First-principles data

| formula | case | theory | remark | A_iso(¹⁷⁷Hf) [MHz] | ¹⁷⁷Hf dipolar HFC A_dip (A∥ = A_iso + 2A_dip) [MHz] |
|---|---|---|---|---|---|
| m-HfO₂ | pair made of N on the O site and Ca on the Hf site (NO–CaHf), charge 0, spin 1/2, on the O site with 3 Hf at a mean 2.08 Å, about C1 symmetry, nucleus: Hf with 6 O at 2.05 to 2.25 Å and 1 N at 2.40 Å, 2.4 Å from the atom with the most spin | HSE06 | the isotropic part lacks core polarization | -9.85 | 1.46 |